Simulation summary

* transition state 1 of the YF2(H2O)-OY(OH)2(H2O) + HF2⁻ reaction in water (Y–O scission, cluster model of Y2O3), 3 further explicit waters, etchant at 1 mol/L, a path on which the metal first binds the new group; at this point: Y-F forms: ωB97M-V/SMD//B3LYP-D4 Y-O Wiberg bond order (bond to the leaving group) 0.42, intrinsic atomic orbital charge on the central Y 1.51 e, intrinsic atomic orbital charge on the leaving O -0.85 e, Y-F Wiberg bond order (forming bond) 0.10
* transition state in the aqueous cleavage of the Y-O bond of Y(OH)2(H2O)-OSi(OH)3 (a cluster model of a silicate of Y) by acid hydrolysis with H3O⁺, 3 further explicit waters, etchant at 1 mol/L, hydrolysis; at this point: Y-O breaks: ωB97M-V/SMD//B3LYP-D4 Y-O Wiberg bond order (bond to the leaving group) 0.09, intrinsic atomic orbital charge on the central Y 1.50 e, intrinsic atomic orbital charge on the leaving O -1.05 e
* second intermediate in the aqueous cleavage of the Y-O bond of Y(OH)2(H2O)-OY(OH)2(H2O) (a cluster model of Y2O3) by HF with H3O⁺, 3 further explicit waters, etchant at 1 mol/L, its parts already together, a path on which the metal first binds the new group; at this point: with the bond whole and a new group other than water on the metal: ωB97M-V/SMD//B3LYP-D4 Y-O Wiberg bond order (bond to the leaving group) 0.21, intrinsic atomic orbital charge on the central Y 1.53 e, intrinsic atomic orbital charge on the leaving O -0.68 e, Y-F Wiberg bond order (new bond) 0.66
* Y(OH)2(H2O)–OY(OH)2(H2O) in aqueous solution, before any attack on the bond shown by the dash, its lowest tautomer has a proton moved: ωB97M-V/SMD//B3LYP-D4 Y-O Wiberg bond order (bond to the leaving group) 0.50, intrinsic atomic orbital charge on the central Y 1.62 e, intrinsic atomic orbital charge on the leaving O -0.84 e, HOMO energy -10.393 eV, LUMO energy (may be a diffuse state) 0.466 eV
* Y(OH)F(H2O)-OY(OH)2(H2O) cluster model of Y2O3 at the second transition state of Y–O cleavage by HF(aq) with H3O⁺(aq), 3 further explicit waters, etchant at 1 mol/L, its parts already together, a path on which the metal first binds the new group; at this point: Y-O breaks: ωB97M-V/SMD//B3LYP-D4 Y-O Wiberg bond order (bond to the leaving group) 0.08, intrinsic atomic orbital charge on the central Y 1.56 e, intrinsic atomic orbital charge on the leaving O -0.84 e
* transition state in the aqueous cleavage of the Y-O bond of YCl2(H2O)-OY(OH)2(H2O) (a cluster model of Y2O3) by acid hydrolysis with H3O⁺, 3 further explicit waters, etchant at 1 mol/L, hydrolysis; at this point: Y-O breaks: ωB97M-V/SMD//B3LYP-D4 Y-O Wiberg bond order (bond to the leaving group) 0.09, intrinsic atomic orbital charge on the central Y 1.25 e, intrinsic atomic orbital charge on the leaving O -0.85 e
* the second intermediate in the aqueous cleavage of the Y-O bond of Y(OH)F(H2O)-OY(OH)2(H2O) (a cluster model of Y2O3) by HF2⁻, 3 further explicit waters, etchant at 1 mol/L, a path on which the metal first binds the new group; at this point: with the bond whole and a new group other than water on the metal: ωB97M-V/SMD//B3LYP-D4 Y-O Wiberg bond order (bond to the leaving group) 0.40, intrinsic atomic orbital charge on the central Y 1.45 e, intrinsic atomic orbital charge on the leaving O -0.86 e
* first intermediate in the aqueous cleavage of the Y-O bond of Y(OH)2(H2O)-OSi(OH)3 (a cluster model of a silicate of Y) by F⁻, 3 further explicit waters, etchant at 1 mol/L, a path on which the metal first binds the new group; at this point: with the bond whole and a new group other than water on the metal: ωB97M-V/SMD//B3LYP-D4 Y-O Wiberg bond order (bond to the leaving group) 0.41, intrinsic atomic orbital charge on the central Y 1.41 e, intrinsic atomic orbital charge on the leaving O -1.04 e, Y-F Wiberg bond order (new bond) 0.59